[rev-vdW-DF2//r²SCAN+rVV10] a-SiO₂ with an OH site density of 4.1 sites/nm², reaction O-[C4H12NSi]* + RuCp2 → O-Ru(C5H5)* + [C4H12NSi]C5H5 (RuCp2 = bis(cyclopentadienyl)ruthenium) at a full inhibitor layer of bis(dimethylamino)dimethylsilane (bound by SiMe2(NMe2)2 + H* → SiC4H12N* + C2H7N; 2.1 per nm²), less one molecule per cell,, 1.45 nm² cell (remark: not checked against measurements; a higher saddle may lie on the way; from a constrained structure, not a true saddle; one patch of a glass that a learned potential made; the reference layer relaxed to a lower form; the slab has a lower form): ΔE_TS (vs. separated reactants) = 3.00 eV, energy barrier with respect to the adsorbed state = 3.62 eV
[r²SCAN+rVV10] a-HfO₂ with an OH site density of 6.7 sites/nm², reaction O-H* + HfCl4 → O-HfCl3* + HCl at a full inhibitor layer of 3-hexyne (bound by hexyne + H* → C6H11*; 2.5 per nm²), 1.19 nm² cell (remark: not checked against measurements; includes a rearrangement of the surface; one patch of a glass that a learned potential made): ΔE_TS (vs. separated reactants) = -0.38 eV, energy barrier with respect to the adsorbed state = 1.18 eV, ΔE_TS = E_TS(with inhibitor) − E_TS(without inhibitor), best site on each surface = 1.26 eV, ΔE, separated reactants → adsorbed products = -0.52 eV, reaction energy including product desorption, relative to the separated reactants = -0.29 eV
[r²SCAN+rVV10] bare Ru(0001), reaction Ru(EtCp)(dmpd) → C14H19Ru* + H* (by C-H scission; Ru(EtCp)(dmpd) = (2,4-dimethylpentadienyl)(ethylcyclopentadienyl)ruthenium) at a full inhibitor layer of butanal (bound by butanal → C4H7O* + ½ H2; 3.8 per nm²), 1.57 nm² cell (remark: not checked against measurements): ΔE_TS (vs. separated reactants) = 0.65 eV, energy barrier with respect to the adsorbed state = 1.38 eV, ΔE_TS = E_TS(with inhibitor) − E_TS(without inhibitor), best site on each surface = 2.30 eV, ΔE, separated reactants → adsorbed products = 0.35 eV
[optB88-vdW//r²SCAN+rVV10] bare W(110), reaction SiH2(NEt2)2 → SiH(NEt2)2* + H* (SiH2(NEt2)2 = bis(diethylamino)silane) at a full inhibitor layer of aniline (bound by aniline → C6H6N* + ½ H2; 2.0 per nm²), 1.48 nm² cell (remark: not checked against measurements; from a constrained structure, not a true saddle): ΔE_TS (vs. separated reactants) = -1.84 eV, ΔE_TS = E_TS(with inhibitor) − E_TS(without inhibitor), best site on each surface = 1.45 eV
[optB88-vdW//r²SCAN+rVV10] amorphous Si₃N₄ with 4.3×10¹⁴ cm⁻² NH₂ and 4.3×10¹⁴ cm⁻² NH, reaction Ru(chd)(CO)3 → RuC9H8O3(NH2)* (in which the surface's Si-N bond parts, with what it took from the surface in brackets; Ru(chd)(CO)3 = tricarbonyl(1,3-cyclohexadiene)ruthenium) at a full inhibitor layer of butanal (bound by butanal → C4H8O*; 0.9 per nm²), 1.16 nm² cell (remark: not checked against measurements; its edge-sharing tetrahedra may be unusually reactive; one patch of a glass that a learned potential made; the slab has a lower form): ΔE_TS (vs. separated reactants) = 0.35 eV, energy barrier with respect to the adsorbed state = 1.34 eV, ΔE_TS = E_TS(with inhibitor) − E_TS(without inhibitor), best site on each surface = -0.44 eV, ΔE, separated reactants → adsorbed products = -0.03 eV